First-principles data

NbW$_{4}$Mo (C2/m, No. 12), external pressure of 2 GPa | PET-OMAD-S (machine-learned potential) (remark: without LO-TO splitting) | highest Γ-point phonon frequency: 265 cm^-1
AuBiTe$_{2}$ (R$\bar{3}$m, No. 166) | DFT (PBEsol) | bulk modulus B: 70 GPa